triclinic BaCuBiTe₃ (P-1), Sb_Bi, 1/6 substitution
functional: BEEF-vdW
remark: doubtful: it includes the strain energy of another functional's geometry
substitution energy: 0.35 eV

hexagonal HfZrAsP (P6₃mc), Nb_Zr, 1/8 substitution
functional: r²SCAN
substitution energy: 1.45 eV

CdGeP₂ chalcopyrite, S_P, 1/16 substitution
functional: DFT-LDA
remark: doubtful: it includes the strain energy of another functional's geometry
substitution energy: 0.05 eV

IrGe4 (P3121), Cr substituting for Ge (site 1 of 3), 1 in 24
functional: r²SCAN
substitution energy: 0.14 eV